Computed values

Within DFT-r2SCAN, a neutral missing As atom (V_{As}) in Al5P3As2 [C2] (30-atom simulation cell) is found to have a net μ_spin per cell of 1 Bohr magnetons and a largest on-site spin moment of 0.075 Bohr magnetons. Within DFT-HSE06, neutral H at an interstitial site (H_{i}) in Bi2Ba4O [P21/m] (28-atom simulation cell) (remark: doubtful) is found to have a net μ_spin per cell of 0.256 Bohr magnetons and a largest on-site spin moment of 0.088 Bohr magnetons. Ca at the Na position (Ca_{Na}) in WNiLaNaO6 [P21/m] (substitution level 1/4) was studied in DFT-PBEsol, where its net μ_spin per cell equals 7 Bohr magnetons and its largest on-site spin moment equals 1.437 Bohr magnetons. Within PBEsol+U, N at the O position (N_{O}) (site 6 of 8) in Ti2HfGeO8 [Pmm2] (substitution level 1/32) is found to have a net μ_spin per cell of 1 Bohr magnetons and a largest on-site spin moment of 0.743 Bohr magnetons. Pd at the Ta position (Pd_{Ta}) in orthorhombic TaLaO4 (25% Pd-doped) was studied in DFT-HSE06, where its net μ_spin per cell equals 1 Bohr magnetons. Within DFT-r2SCAN, Sb substituting for Zn (site 2 of 3) in 6H-ZnS [P63mc] (1 in 18) is found to have a net μ_spin per cell of 1 Bohr magnetons and a largest on-site spin moment of 0.352 Bohr magnetons. Cd at the Cr position (Cd_{Cr}) in CrMnF5 [C2/c] (25% Cd-doped) was studied in DFT-PBEsol, where its net μ_spin per cell equals 28 Bohr magnetons and its largest on-site spin moment equals 4.079 Bohr magnetons. Within DFT-r2SCAN, a neutral missing Pt atom (V_{Pt}) (site 1 of 4) in Cu2Pt9Fe [P4/mmm] (48-atom simulation cell) (remark: not the ground state; doubtful) is found to have a net μ_spin per cell of 17.58 Bohr magnetons. Sb at the Ti position (Sb_{Ti}) in TiCrAgS4 [I212121] (substitution level 1/4) was studied in DFT-r2SCAN (remark: doubtful), where its net μ_spin per cell equals 11 Bohr magnetons. Bi at the Sn position (Bi_{Sn}) in SnTlCl3 [P-1] (substitution level 1/6) was studied in PBEsol+SOC (remark: doubtful: the moment doesn't fit the electron count, so bands are partly filled on this k-mesh), where its net μ_spin per cell equals 0.719 Bohr magnetons, its largest on-site spin moment equals 0.273 Bohr magnetons and its largest orbital moment magnitude on any atom equals 0.036 Bohr magnetons. Within DFT-HSE06, a neutral missing O atom (V_{O}) in CrTiSr2O6 [Fm-3m] (40-atom simulation cell) is found to have a net μ_spin per cell of 10 Bohr magnetons. Within vdW-DF-C09, Ni at the Cu position (Ni_{Cu}) in CuLaO2 [P63/mmc] (substitution level 1/8) is found to have a net μ_spin per cell of 1 Bohr magnetons and a largest on-site spin moment of 0.819 Bohr magnetons.